Computed values

Q: What does WC give for W<sub>2</sub>MoSi<sub>6</sub> [C222, #21] (remark: doubtful: it includes the strain energy of another functional's geometry)?
A: The E<sub>f</sub> is -0.41 eV/atom.

Task: estimate the DFT (PBE) result for NbSiC<sub>2</sub> (11-20) [P6<sub>3</sub>mc, #186] (8.0 Å slab).
Answer: WF 3.81 eV

Q: What does DFT-LDA give for W<sub>3</sub>GeSi<sub>5</sub> [Fmm2, #42] (remark: doubtful: it includes the strain energy of another functional's geometry)?
A: The E<sub>f</sub> is -0.34 eV/atom.

Task: estimate the DFT-LDA result for a neutral Ni vacancy (16-fold site) in AuBe5-type ZrNi5 [F-43m] (24-atom cell, Zr-rich) (remark: doubtful: it includes the strain energy of another functional's geometry).
Answer: E<sub>f</sub> 1.19 eV

Q: What does DFT (PBEsol) give for the (100) surface plane of yttrium orthoniobate (YNbO<sub>4</sub>) [P2<sub>1</sub>, #4] (15.3 Å slab)?
A: The E<sub>vac</sub> − E<sub>CBM</sub> is 4.17 eV.

Q: What does RPBE give for matlockite-type BaFI (100) [P4/nmm, #129] (13.8 Å slab) (remark: doubtful: it includes the strain energy of another functional's geometry)?
A: The surface energy γ is 0.17 J/m².

Task: estimate the PW91 result for L21 Ni<sub>2</sub>MnIn.
Answer: magnetic moment 1.06 μB/atom
When it is measured, the saturation moment per atom is 1.1 μB.

Task: estimate the MACE-MPA-0 (machine-learned potential) result for Y4Al2SnPbSi4 [P-1].
Answer: volume per atom 21.7 Å³ per atom

Q: What does DFT-LDA give for the (010) surface of Pb2TiSnO6 [Amm2] (16.0 Å film) (remark: doubtful: it includes the strain energy of another functional's geometry)?
A: The surface energy γ is 0.83 J/m².

Q: What does DFT (PBE) give for MgVPBr [P4/mmm, #123]?
A: The a-axis lattice constant is 3.812 Å and the c lattice constant is 5.264 Å.

Q: What does PET-OMAD-S+D3(BJ) (machine-learned potential) give for beta-trisilicon tetranitride (0001) [P6<sub>3</sub>/m, #176] (4.4 Å slab)?
A: The surface energy γ is 3.30 J/m².
In experiments on Si3N4 (phase not stated), the mean surface energy is 1.8 J/m² (clean powder).

Task: estimate the PBE+D3(BJ) result for a sheet of Sb4Se3Te3 [Pm] (2 layers) (remark: doubtful).
Answer: E<sub>vac</sub> − E<sub>CBM</sub> 4.81 eV

Q: What does DFT (PBE) give for Cd2Al3CrS8 [R-3m]?
A: The largest atomic spin magnetic moment is 2.677 μB.

Task: estimate the PW91 result for a (11-20) slab of MgZnSe<sub>2</sub> (film thickness ~8 Å, {110}-oriented with respect to the parent cubic axes).
Answer: ionization potential (IP) 5.99 eV

Q: What does PBE+D3 give for In<sub>6</sub>Ga<sub>2</sub>P<sub>6</sub>AsSb [Cm, #8] (remark: doubtful: it includes the strain energy of another functional's geometry)?
A: The E<sub>f</sub> is -0.26 eV/atom.

Task: estimate the HSE06@PBE result for a two-dimensional crystal of brucite MgH<sub>2</sub>O<sub>2</sub> (thickness 1 layer).
Answer: ionization potential (IP) 5.96 eV